Calculated properties

## In$_2$RhS$_4$ (indium rhodium sulfide) (Imma)
DFT (r2SCAN) results
band centre from the Fermi level (filled shells, S 3p): -4.25 eV

## BaCu$_2$AlS$_4$ (barium copper aluminum sulfide) (I222)
DFT (r2SCAN) results
band centre from the Fermi level (filled shells, S 3p): -2.43 eV

## ScHfZr$_2$As$_4$ (scandium hafnium zirconium arsenide) (P2/m)
DFT (r2SCAN) results
band centre from the Fermi level (filled shells, As 4s): -11.94 eV
electrons per atom (filled shells, As 4p): 3.9
band centre from the Fermi level (filled shells, As 4p): -3.97 eV

## Bi$_3$La$_6$Sb$_2$Se (C2/m)
r2SCAN+rVV10 results
band centre from the Fermi level (filled shells, Bi 6p): -2.08 eV
electrons per atom (filled shells, Sb 5s): 1.5
band centre from the Fermi level (filled shells, Sb 5s): -9.05 eV
electrons per atom (filled shells, Sb 5p): 3.7
band centre from the Fermi level (filled shells, Sb 5p): -2.26 eV
electrons per atom (filled shells, Se 4p): 4.6

## CaAgSnTe3 (P21/m)
r2SCAN+rVV10 results
band centre from the Fermi level (filled shells, Te 5s): -11.05 eV
electrons per atom (filled shells, Te 5p): 4.7
band centre from the Fermi level (filled shells, Te 5p): -2.40 eV

## C$_2$GeSbSc$_4$ (P-6m2)
DFT (r2SCAN) results
band centre from the Fermi level (filled shells, C 2p): -2.11 eV
electrons per atom (filled shells, Sb 5s): 1.7
band centre from the Fermi level (filled shells, Sb 5s): -9.63 eV
electrons per atom (filled shells, Sb 5p): 3.6
band centre from the Fermi level (filled shells, Sb 5p): -3.17 eV

## K$_4$NaCe$_3$S$_8$ (potassium sodium cerium sulfide) (R-3m)
r2SCAN+rVV10 results
band centre from the Fermi level (filled shells, S 3p): -2.22 eV

## Cu$_2$HgS$_2$SnTe$_2$ (C2)
r2SCAN+rVV10 results
band centre from the Fermi level (filled shells, S 3p): -4.16 eV

## CLaRu$_2$Si (Cmcm)
DFT (r2SCAN) results
band centre from the Fermi level (filled shells, Si 3p): -3.34 eV
electrons per atom (filled shells, C 2p): 3.0
band centre from the Fermi level (filled shells, C 2p): -4.02 eV

## Y3Bi2Te (P-3m1)
r2SCAN+rVV10 results
band centre from the Fermi level (filled shells, Te 5s): -12.84 eV
electrons per atom (filled shells, Te 5p): 4.6
band centre from the Fermi level (filled shells, Te 5p): -4.55 eV

## AgGeTe$_2$ (Pmn2$_1$)
r2SCAN+rVV10 results
band centre from the Fermi level (filled shells, Te 5s): -11.32 eV
electrons per atom (filled shells, Te 5p): 4.3
band centre from the Fermi level (filled shells, Te 5p): -2.79 eV

## KRhHfS3 (P21/m)
DFT (r2SCAN) results
band centre from the Fermi level (filled shells, S 3p): -3.83 eV

## YbCuAs$_2$ (ytterbium copper arsenide) (P4/nmm)
DFT (r2SCAN) results
band centre from the Fermi level (filled shells, As 4s): -10.88 eV
electrons per atom (filled shells, As 4p): 3.6
band centre from the Fermi level (filled shells, As 4p): -3.10 eV

## AsBiLa$_4$Sb$_2$ (P2/m)
r2SCAN+rVV10 results
band centre from the Fermi level (filled shells, As 4s): -9.79 eV
electrons per atom (filled shells, As 4p): 3.9
band centre from the Fermi level (filled shells, As 4p): -1.79 eV

## Sr$_2$CaLaTe$_4$ (strontium calcium lanthanum telluride) (P2/m)
r2SCAN+rVV10 results
band centre from the Fermi level (filled shells, Te 5p): -3.77 eV

## MnIn$_4$SnSe$_8$ (manganese indium tin selenide) (R3m)
r2SCAN+rVV10 results
band centre from the Fermi level (filled shells, Sn 5s): -6.25 eV
electrons per atom (filled shells, Sn 5p): 1.8
electrons per atom (filled shells, Se 4p): 4.6
band centre from the Fermi level (filled shells, Se 4p): -3.39 eV

## La$_3$Ni$_6$P$_5$ (lanthanum nickel phosphide) (Pmmn)
DFT (r2SCAN) results
band centre from the Fermi level (filled shells, P 3p): -4.04 eV

## Y$_2$ScZrBi$_4$ intermetallic (P2/m)
r2SCAN+rVV10 results
band centre from the Fermi level (filled shells, Bi 6s): -11.41 eV
electrons per atom (filled shells, Bi 6p): 3.9
band centre from the Fermi level (filled shells, Bi 6p): -2.94 eV

## As$_2$C$_2$NbTi$_3$ (P3m1)
DFT (r2SCAN) results
band centre from the Fermi level (filled shells, As 4s): -11.26 eV
electrons per atom (filled shells, As 4p): 3.7
band centre from the Fermi level (filled shells, As 4p): -3.36 eV

## Ga$_2$BiAs (gallium bismuth arsenide) (R3m)
r2SCAN+rVV10 results
band centre from the Fermi level (filled shells, Bi 6p): -3.06 eV
electrons per atom (filled shells, As 4s): 1.5
band centre from the Fermi level (filled shells, As 4s): -11.72 eV
electrons per atom (filled shells, As 4p): 3.5
band centre from the Fermi level (filled shells, As 4p): -3.83 eV

## SSeU (Pnma)
DFT (r2SCAN) results
band centre from the Fermi level (filled shells, S 3p): -3.42 eV

## AsSeSn$_3$Te (P2$_1$/m)
r2SCAN+rVV10 results
band centre from the Fermi level (filled shells, Se 4p): -3.51 eV

## Sr$_2$Pd$_3$InAs$_4$ (strontium palladium indium arsenide) (P-4m2)
DFT (r2SCAN) results
band centre from the Fermi level (filled shells, As 4s): -11.28 eV
electrons per atom (filled shells, As 4p): 3.8
band centre from the Fermi level (filled shells, As 4p): -3.60 eV

## CsNpI$_6$ (cesium neptunium iodide) (R-3m)
r2SCAN+U results
band centre from the Fermi level (filled shells, I 5p): -1.31 eV